First-principles data

Formula & Space group & System & Method & Remark & Result & expt. \\
\hline
La$_{4}$GeAs$_{2}$ & I$\bar{4}$2d & In$_\text{Ge}$ defect, 1 out of 4 & HISS & - & average DOS within approximately ±0.4 eV of the Fermi level 0.659 states/eV per atom & - \\
HfCu2Al & P63/mmc & Si substituting for Al, 1 in 8 & optB88-vdW & - & average DOS within approximately ±0.4 eV of the Fermi level 0.352 states/eV per atom & - \\
HfZr$_{2}$S$_{2}$Te$_{2}$Se$_{2}$ & Cm & - & r2SCAN+D3(BJ) & - & ΔE$_{f}$ -1.48 eV atom⁻¹ & - \\
CrAl$_{2}$ & Cmcm & V$_\text{Al}^{0}$ defect (next to 10 Al and 4 Cr), cell size N$_{atoms}$ = 48 & r2SCAN meta-GGA & - & mean radial displacement of the defect's first coordination shell (positive outward) -0.058 angstrom; largest displacement magnitude among host-lattice atoms 0.301 angstrom & - \\
chalcopyrite CuAlSe$_{2}$ & - & Ir$_\text{Cu}$ defect, 1 out of 10 & HSE06 hybrid DFT & - & calculated max. energy gap near E$_{F}$ 1.608 eV; calculated highest occupied to lowest unoccupied eigenvalue gap 1.608 eV; total magnetization of the cell 2 μB; largest single-site spin moment (m$_{max}$) 1.158 μB & undoped CuAlSe2 (chalcopyrite, I-42d): band gap 2.71 eV \\
In6GaBi2 & - & (001) film, about 8 Å thick (on the ordered crystal's own axes) & N12-SX & doubtful & workfunction 3.46 eV & - \\
Sr$_{2}$PbS$_{3}$ & C2/c & - & r2SCAN meta-GGA & - & average volume per atom 27.4 A^3/atom & - \\
FeCo$_{3}$Pt$_{2}$Ni$_{6}$ & Immm & - & EAM (force field) & - & average volume per atom 11.3 A^3/atom & - \\
In$_{2}$GaP$_{3}$ & Pmn2$_{1}$ & V$_\text{Ga}^{0}$ defect, 24-atom host supercell, chemical potentials taken from the elemental phases & SevenNet-l3i5 (machine-learned potential) & - & E$_{f}$ 3.00 eV & - \\
YNiZn$_{3}$ (1 0 0) & P2$_{1}$/m & film thickness 12.1 Å & HISS & - & average DOS within approximately ±0.2 eV of the Fermi level 0.447 states/eV per atom & - \\
NbW$_{3}$S$_{6}$Se$_{2}$ & Imm2 & vanadium substituting for W (next to 6 S), 1 out of 6 & HSE06+D3(BJ) & - & average DOS within approximately ±0.4 eV of the Fermi level 0.239 states/eV per atom & - \\
MgMoSe$_{4}$ & P2/c & - & r2SCAN meta-GGA & - & a-axis length 5.873 angstrom; b-axis length 7.648 angstrom; c-axis lattice parameter 6.293 angstrom; ρ 5.125 g/cm³; mean nearest-neighbour (NN) spacing 2.456 angstrom; angle between the a and c axes of the conventional cell 90.17 ° & - \\
GaAl$_{5}$N$_{4}$P$_{2}$ & P3m1 & - & r2SCAN0 & - & calculated max. energy gap near E$_{F}$ 0.840 eV; calculated highest occupied to lowest unoccupied eigenvalue gap 0.840 eV & - \\
BaCuSn & P$\bar{6}$m2 & Sn$_\text{i}^{0}$ defect, cell size N$_{atoms}$ = 24 & HSE06 hybrid DFT & - & average DOS within approximately ±0.4 eV of the Fermi level 0.445 states/eV per atom & - \\
Ru$_{2}$RhAl$_{3}$ & P4/mmm & - & HSE06 hybrid DFT & - & calculated electronic band gap 0.00 eV & - \\
ScPd14Ag & P4/mmm & neutral Sc-on-Pd antisite (site 3 of 5), 32-atom cell, from the pure elements & DFT (PBEsol) & - & E$_{f}$ -3.37 eV & - \\